First-principles data

## amorphous InGaZnO4 generated with a cooling rate of 3 K/ps, O atom (bonded to 2 In and 2 Ga; 2.80 Å from the defect) at interstitial H (charge +1; as a hydroxyl; nearest metals Zn at 2.4 Å, In at 2.6 Å, In at 2.7 Å, In at 2.8 Å and In at 2.8 Å)
LAK on r2SCAN geometries results
remark: such values missed their lab check; a learned potential made the glass
¹⁷O quadrupole coupling C_Q (eQV_zz/h): -1.44 MHz